Ga3InP4 (P3m1, no. 156) | PET-OMat-S (machine-learned potential) | volume 22 Å³/atom
Hg4SSeTe2 (Pm, no. 6) | Stillinger-Weber (force field) | volume 30 Å³/atom